DFT results

Crystal & System & Method & Remark & Energy (enthalpy) relative to AbBcA BaCcB stacking [meV per unit cell] & Interlayer gap Δz between the interfacial atomic planes [Å] \\
\hline
bilayer of α-In2Se3 (fourfold side up) on α-In2Se3 (fourfold side down) midway between AbBcA BaCcB and AbBcA CbAaC stacking & at 2 GPa vertical pressure, sites listed from the bottom up, capitals for anions & r2SCAN+rVV10 & not checked against measurements; a layer's own planes slip at some shifts, so it may keep its form only by symmetry & 45.07 & 2.901 \\